Calculated properties

| Crystal | Space group | System | Method | Remark | Result |
|---|---|---|---|---|---|
| Mg4Na2Cs2As3P | I4mm, no. 107 | pressurized to 8 GPa | HSE12s | - | calculated band gap 1.69 eV |
| AlAg3 | Pmm2, no. 25 | keeping the Ag3In lattice | LDA | doubtful: the k-mesh, or the interpolation on it, may be too coarse | density of states within about 0.2 eV of the Fermi level 0.313 states/eV per atom |
| CaIn2Sn2 | P-3m1 | - | GGA-PBEsol | - | resistivity times mean free path, ρλ (along c) 46.19 10⁻¹⁶ Ω m² |
| SnCu5 | C2, no. 5 | - | PET-OMAD-S (machine-learned potential) | - | energy of formation 0.01 eV per atom |